First-principles data

Compound & Case & Functional & Remark & Vibrational frequency of S in the fixed host (lowest of three modes) [cm⁻¹] & Vibrational frequency of S in the fixed host (middle of three modes) [cm⁻¹] & Vibrational frequency of S in the fixed host (highest of three modes) [cm⁻¹] \\
\hline
an extra S atom in amorphous WN & in one cell, at the highest saddle of the easiest endless path, with nearby atoms N 1.62, W 2.19, W 2.19, W 2.73 Å away & r²SCAN & a learned potential made the glass; no mode is imaginary here, as the unstable one also moves the host & 161 & 413 & 634 \\